Calculated properties

Formula; Symmetry; System; Functional; Result
hexagonal Cs₂AgAuTe₂; No. 187; -; N12; "Hill shear modulus 13.92 GPa; E_Hill 35.23 GPa; elastic tensor component C11 62.16 GPa; elastic tensor component C12 28.57 GPa; elastic tensor component C13 8.78 GPa; elastic tensor component C33 30.77 GPa"
tetragonal ZrTiPd; No. 129; -; HSE06; min. optical phonon freq. at Γ (imag. as negative) 82.48 cm⁻¹
trigonal BaTa₂F₆; No. 162; -; PBEsol; K0 97 GPa
trigonal RbNaPtC₂; No. 156; -; PBEsol; "elastic tensor component C33 375.3 GPa; elastic tensor component C44 3.86 GPa; ν_VRH 0.331"
cubic Li₄Ta₃NbO₁₂; No. 229; -; LDA; V/N 12.0 Å³/atom
Rb2K2BeAs2; R-3m; -; LDA+SOC; formation enthalpy -0.42 eV/atom
tetragonal Zr₂Cu₂Ag₂InAl; No. 115; -; MACE-MPA-0 (machine-learned potential); "elastic tensor component C44 64.15 GPa; ν_VRH 0.336; polycrystalline longitudinal elastic wave velocity vl 4.811 km/s; S-wave velocity of the polycrystalline material 2.391 km/s; Debye temperature ΘD from the average sound velocity 307.8 K"
cubic K₄AuCl₃; No. 221; -; r2SCAN+SOC; reciprocal of the direction-averaged inverse hole effective mass 3.537 m₀
Ga3AlBi3N; Pmm2; -; OFR2; electronic density of states near the Fermi level (within about 0.2 eV) 0.313 states/eV per atom
Na2LaScSeS3; Pm; +2% biaxial strain in the (010) plane; HSE06; theoretical band gap 2.84 eV
monoclinic Pb₅SSe₄; No. 12; -; HSE06; formation enthalpy -0.60 eV/atom
rhombohedral BeZn₃SeTe₃; No. 160; -; evGW0@r2SCAN; theoretical direct band gap 2.336 eV